Calculated properties

Be-doped AlP (F-43m, 7.6×10²⁰ cm⁻³, 3.12% of Al sites substituted), neutral dopants arranged periodically, fixed undoped r2SCAN cell, without spin-orbit interaction by HSE06 on r²SCAN geometries (remark: this method missed its lab check) => computed E_g(charged) − E_g(neutral) for the undoped host with as many holes in jellium 0.005 eV, Drude effective mass of the pure host with as many valence-band holes on a homogeneous negative background 0.613 m0, unscreened intraband plasma energy ħω_p of the undoped host cell charged with an equal number of holes in jellium 1.31 eV
transfer of one oxygen atom from adsorbed RhO(acac) to the Rh(100) surface to leave adsorbed Rh(acac), acac: acetylacetonate by RPBE//rev-vdW-DF2 (remark: this method puts whole depositions too far uphill) => ΔE_r (each adsorbed species calculated separately) 0.12 eV
substitutional P on the Si sublattice with added H, close to the interface of SiO2 on Si(001) (model 3), distance from interface 1 into the Si: 7.7 Å by TASK (remark: one site in one model; the passivant doesn't stay bonded at the defect; its depth differs with its charge; the same calculation in HSE06 missed its lab check) => Fermi energy relative to the Si VBM at which charge states +2 and 0 are equally stable 0.05 eV
HfO2 (Pca2₁) doped with Ti at 6.25% of the cation sublattice, film orientation (001), biaxial strain +1%, one Hf30Ti2O64 SQS, switching path: uniform, polar ↔ spacer layer swap by LDA (remark: the same calculation in r2SCAN+rVV10 missed its lab check; real films switch at far lower fields) => forward intrinsic coercive field (maximum-slope estimate from the switching path) 36.4 MV/cm, homogeneous-switching coercive field from the path's steepest slope, backward 33.2 MV/cm
H2 adsorbed on Mo(321) precovered with 7.2 Br per nm², 1.11 nm² cell by rev-vdW-DF2 (remark: this method missed its lab check on clean surfaces; it may split as it lands) => ΔE_ads relative to the clean surface (positive = weaker adsorption) 0.23 eV
cubic Al2Au (Fm-3m, No. 225), chemical (antisite) disorder, LRO parameter 0.00, ordered = 1, random = 0 by r²SCAN on PBEsol geometries (remark: the lattice partly rebuilt itself on relaxing; a cell changed shape, which a film might not allow; not fully relaxed) => approximate percentage of the projected density of states at E_F on Al atoms 42 %, approximate percentage of the projected density of states at E_F on Au atoms 58 %
amorphous In-Ga oxide (In:Ga = 1:5), O atom (neighbours Ga at 1.86 Å (which has 5 O), Ga at 1.89 Å (5 O), Ga at 1.91 Å (4 O)), defect-free, quenched sample 6 by HSE06 ΔSCF on r²SCAN geometries (remark: not checked against measurements; a learned potential made the glass) => O 1s XPS binding energy shift vs. the mean over O atoms in the defect-free film 0.48 eV
PbZrO3 (Pbam), interstitial C by G0W0 from r²SCAN + r²SCAN relaxation energies (remark: a lower state may be missing; the host's gap is unsure; a doubtful quasiparticle; not converged with the cell's size; not checked against measurements) => (+4/-2) transition level above the valence band 2.67 eV
a-In–Ga–Zn–O with cation ratio In:Ga:Zn = 2:1:1, O atom (of those within 4 Å) whose 1s level changes most at an O vacancy (charge 0) by r2SCAN (remark: such values missed their lab check; a learned potential made the glass; some sites may ionize in a larger cell; some sites include a lasting rearrangement of the glass) => ⟨abs(C_Q)⟩ of ¹⁷O over 3 sites bonded to 3 In 4.12 MHz, mean absolute nuclear quadrupole coupling constant C_Q of oxygen-17 across the 3 sites bonded to 3 indium and 1 zinc neighbours 2.43 MHz, ⟨abs(C_Q)⟩ of ¹⁷O over 3 sites bonded to 4 In 2.34 MHz, size of the quadrupole coupling C_Q of ¹⁷O, mean over the 3 sites where it's bonded to 1 In, 1 Ga and 2 Zn 2.22 MHz
H-covered Ge(111) with one adatom bound to each topmost Ge, etch step (*Ge)GeHCl2 → *GeCl + GeHCl(g) (GeHCl leaving), 1.25 nm² surface cell by HSE06-D3(BJ)//r²SCAN+rVV10 with a ωB97M-V cluster correction (remark: r2SCAN+rVV10 missed its lab check on desorption) => reaction energy to separated products 1.65 eV, E_des of the gaseous product 0.54 eV
Mo3Si (Pm-3n), Rh migration by the vacancy mechanism, on Mo's site, paired with a vacancy of Mo by r2SCAN => Bader charge on Rh in the most stable configuration -0.61 e, μ(Rh) in the lowest-energy state 0 Bohr magnetons, ΔV_rel (ground state) -7.6 Å3, minimum Rh-Si distance in the ground state 2.54 Å, minimum Rh-Mo distance in the ground state 2.62 Å
pyridine adsorbed on α-cristobalite SiO2(101) with 4.9 Si-H per nm², coverage 0.61 per nm², intact by ωB97M-V//r²SCAN+rVV10 (remark: not checked against measurements) => adsorption energy, defined as E(adsorbate/surface) − E(surface) − E(free adsorbate) -0.40 eV
reaction ZrCl4(g) + 13/6 [AlI3]2(g) + 13/2 H2(g) → ZrAl3(s) + 4/3 AlCl3(g) + 13 HI(g) by optB88-vdW//rev-vdW-DF2 (remark: this method missed its lab check, putting depositions too far uphill) => electronic energy change of the reaction, ΔE 14.47 eV, Gibbs free energy of reaction at 200 °C and 1 bar partial pressure of each gas 10.73 eV, Gibbs free energy of reaction at 300 °C and 1 bar partial pressure of each gas 10.05 eV, Gibbs free energy of reaction at 400 °C and 1 bar partial pressure of each gas 9.38 eV
amorphous In2O3, O atom (neighbours In at 2.06 Å (which has 5 O), In at 2.08 Å (5 O), In at 2.08 Å (5 O); 2.52 Å from the defect) at an O vacancy (charge +2; the missing O was bonded to 4 In; nearest metals In at 2.4 Å, In at 2.4 Å, In at 2.4 Å, In at 2.5 Å and In at 3.1 Å) by HSE06 ΔSCF on r²SCAN geometries (remark: not checked against measurements; a learned potential made the glass; without the cell's charged background, about 0.2 eV higher per unit of positive charge) => O 1s XPS binding energy shift vs. the mean over O atoms in the defect-free film 0.24 eV
cubic ordered Ga0.875Al0.125As (F-43m, No. 216), W-on-Al substitution, ordered phase of the alloy by G0W0 from r²SCAN + r²SCAN relaxation energies (remark: spin-orbit coupling matters here, and is left out; less sure for a partly filled d or f shell; not converged with the cell's size; not checked against measurements) => acceptor ionization energy (0/-1) 1.43 eV
the gas-phase abstraction Cu(dmap)2 + CH3 → Cu(CH3N(CH3)CHCH(CH3)O)(dmap) + CH4, dmap: 1-dimethylamino-2-propoxide by PBE0-D3(BJ)//ωB97X-D3(BJ) (remark: the same calculation in ωB97M-V missed its lab check on transition metals' reaction enthalpies) => molar reaction enthalpy Δ_rH at T = 298 K -88.1 kJ/mol
H_i defect in amorphous In-Ga-Sn-Zn oxide (In:Ga:Sn:Zn = 2:1:1:2), simulation cell of 145 atoms, sample ID 5 by HSE06 + transition-state theory with r²SCAN prefactors (remark: a learned potential made the glass; the activation energy is too high, to judge by measurements on In-Ga-Zn oxides) => E_a from an Arrhenius fit of the defect diffusivity over 100–400 °C, charge state +1 1.30 eV, base-10 logarithm of the diffusivity prefactor D_0 in cm²/s in the +1 charge state, 100–400 °C -0.9
subsurface interstitial C under the Ru(10-11) surface, 1.5 C atoms/nm², most stable site 2.15 to 4.3 Å deep by rev-vdW-DF2 => smallest of the three carbon vibration frequencies in the rigid-lattice approximation 550 cm^-1, middle of the three vibrational frequencies of C (host atoms fixed) 624 cm^-1, highest of three vibrational eigenfrequencies with only the C atom free to move 631 cm^-1
a-Al2O3 (7.2 F/nm²), C atom (bonded to H, 2 C and Pt, and to Al of the surface) of intact adsorbed Pt(MeCp)Me3, at a coverage of 0.90/nm² by HSE06 ΔSCF on r²SCAN+rVV10 geometries (remark: its lab check passed, but had no case like this; one small patch, and a learned potential made the glass; the surface is metastable, as it has a lower form) => C 1s core ionization energy (relative to the vacuum level of the surface with no adsorbate, calibrated using one experimental peak) 290.87 eV
AlN(0001), with three F for every four top Al atoms, C atom (bonded to 3 H and In; C-In 2.14 Å) of intact adsorbed InMe3, coverage 1.00 per nm² by HSE06 ΔSCF on r²SCAN+rVV10 geometries (remark: its lab check passed, but had no case like this; the slab has an unscreened polarization field; partly dissociated, with a bond stretched by over 18%; the slab's own field lowers the top's lines by roughly 0.55 eV against the substrate's; at best metastable, as a reacted form is lower; a bond of the surface opens) => C 1s core ionization energy (relative to the vacuum level of the surface with no adsorbate, calibrated using one experimental peak) 290.90 eV
product complex of the gas-phase protolysis Ta((CH3)3CN)(N(CH3)2)3 + CH3OH → Ta((CH3)3CN)(N(CH3)2)2(CH3O) + HN(CH3)2, singlet state by r²SCAN-D4//ωB97X-D3(BJ) (remark: not checked against measurements) => enthalpy at 298 K with respect to the infinitely separated reactants -112.8 kJ/mol
w-AlN(0001) capacitor (Pt(111) electrodes, shorted, V = 0), 8 cation planes thick, fcc Pt strained to fit the film, abrupt single-domain model, with 1 N removed and 1 O added for each outermost cation at its top interface, at the top electrode by PBEsol on r²SCAN+rVV10 geometries (remark: the same calculation in r2SCAN+rVV10 missed its lab check; an electrode reconstructed; includes any change in the interface's bonding) => n-type SBH difference between polarization states (away from minus toward the electrode) 1.86 eV
elementary step SiHCl3* → SiCl3* + H* on δ-phase Ni2Si(100) in the b < a < c axis setting (Ni termination) with Cl pre-adsorbed at 5.7 per nm², surface cell area 1.05 nm² by r²SCAN+rVV10//rev-vdW-DF2 (remark: the same calculation in rev-vdW-DF2 missed its lab check on clean surfaces' barriers) => reaction barrier measured from the adsorbed reactant 0.22 eV, apparent activation energy relative to the gas-phase reactant -0.96 eV, transition-state energy relative to that on the clean surface, both referenced to the gas phase 0.79 eV
amorphous InGaZn4O7 with an amorphous HfO2 overlayer, Hf atom (bonded to 5 O at 2.03 to 2.46 Å and 1 N at 2.08 Å; bonded to the added N; 0.3 Å into the amorphous HfO2 from the interface) at an O vacancy with added N (charge -1; 0.9 Å into the amorphous InGaZn4O7 from the interface) in a stack by r²SCAN ΔSCF on HSE06 geometries (remark: atoms' shifts narrowly missed their lab check; one small model of the interface; the frozen core made Hf's shifts 21% too large in test molecules) => ΔBE (Hf 4f, same atom, with defect minus without) -0.46 eV
rutile SnO2 (P42/mnm), Y on Sn's site, charge +1, spin 1, about C2v symmetry, nucleus: Sn with 6 O at 1.99 to 2.16 Å, 2.16 Å from the atom with the most spin, mean of 2 alike by HSE06 (remark: the isotropic part lacks core polarization) => isotropic component of the tin-119 hyperfine tensor 56.9 MHz, ¹¹⁹Sn dipolar hyperfine coupling T (A∥ = a_iso + 2T) 2.80 MHz
interstitial Cu at the Σ13 (510)[001] symmetric tilt grain boundary in rock-salt TiN, area per solute atom of 0.91 nm² by PBEsol (remark: not checked against measurements) => Rice-Wang change in work of separation per solute atom, solute at its most stable site on either fracture surface (negative if embrittling) 0.55 eV
Zr at the Mo/TiN coincidence phase boundary, (110) plane of Mo against the Ti-terminated (111) plane of TiN, 1 solute per 0.98 nm², 14:13 surface unit cell match, twist angle 0.8°, TiN strain 0.2% and -2.7% by RPBE (remark: the same calculation in r2SCAN missed its lab check; an idealized interface, with no sites tried inside the TiN) => Rice-Wang change in work of separation per solute atom, solute on the Mo fracture surface (negative if embrittling) -1.06 eV
β-Si3N4(0001) covered with NH2 (6.0 nm⁻²) and NH (6.0 nm⁻²), band of the wag of NH2 bonded to Si (mixed with the bend of NH bonded to two Si; one mode per cell) at the reacting site after the step Ru(chd)(CO)3 → Ru(chd)(CO)2* + CO (chd = 1,3-cyclohexadiene), cell area 1.5 nm² by rev-vdW-DF2 (remark: such values missed their lab check in r2SCAN+rVV10; the product may have lower forms; less sure, as it couples to atoms that were held) => harmonic vibrational frequency 700 cm^-1
In–O bond cleavage in In(OH)2(H2O)-OIn(OH)2(H2O) (In2O3 cluster model) by two HF molecules in aqueous solution, reactants plus 3 explicit H2O, preformed etchant complex conc. 1 M, incoming group attaches to the metal first by PBE0-D3(BJ)/SMD//B3LYP-D4 (remark: this method missed its lab check; includes the metal's uptake of water; the metal may hold too few waters; forms with a further bridge, which can be much lower, were left out) => ΔG of the reactant complex vs. separated reactants (25 °C) -83.5 kJ/mol, Gibbs free energy of the first transition state (In-F bond formation) relative to the separated reactants at 25 °C -60.7 kJ/mol, relative free energy ΔG of IM1 at 25 °C (bond still intact, new ligand other than water at the metal centre, separated reactants taken as zero) -91.2 kJ/mol, free energy of the second transition state (formation of the In–F bond) relative to the isolated reactants at 25 °C -62.9 kJ/mol, ΔG of the second intermediate vs. separated reactants (bond intact, new ligand other than H2O on the metal, 25 °C) -107.2 kJ/mol, Gibbs free energy of TS3 (In-O bond cleavage) relative to the separated reactants at 25 °C -71.6 kJ/mol
monoclinic HfO2 (P21/c), Mg on Hf's site next to interstitial Li, in its lowest form at each charge by r2SCAN (remark: not checked against measurements) => relaxation volume at charge -1, Fermi level at the top of the valence band 2.9 Å3, relaxation volume at charge -1, Fermi level at the bottom of the conduction band 2.0 Å3, slope of defect formation energy vs. (001) biaxial tensile strain, charge state -1, Fermi level at VBM -16 meV/%, ∂E_form/∂ε for [100] uniaxial loading with free lateral relaxation, tensile strain positive, charge -1, Fermi energy at the VBM -66 meV/%
(001)-oriented anatase TiO2 after surface hydroxylation (4.7 × 10¹⁴ terminal OH groups/cm²), Cl atom (bonded to Si, and to Ti of the surface) of intact adsorbed SiH2Cl2, at a coverage of 0.78/nm² by r²SCAN ΔSCF on r²SCAN+rVV10 geometries (remark: not checked against measurements; the real surface's full reconstruction is left out; partly dissociated, with a bond stretched by over 18%) => Cl 2p3/2 binding energy shift relative to Cl bonded to Si in gas-phase SiH2Cl2 -2.30 eV, initial-state contribution to the Cl 2p3/2 core-level shift relative to Cl bonded to Si in gas-phase SiH2Cl2 -0.30 eV, electronic relaxation part of the chlorine 2p3/2 XPS shift, referenced to Cl attached to Si in SiH2Cl2 vapour -2.00 eV
4H-SiC, Al-on-Si substitution next to a B-on-C substitution, 4H polytype, charge -1, spin 1/2, on the hexagonal site of Si and the quasi-cubic site of C, about Cs symmetry, nucleus: Al with 3 C at 1.96 Å and 1 B at 2.12 Å, part of the defect, 2.12 Å from the atom with the most spin by PBEsol on HSE06 geometries => ²⁷Al nuclear quadrupole coupling constant (NQCC) 9.11 MHz, spin-up minus spin-down electron count in the atom's Voronoi cell 0.127 electrons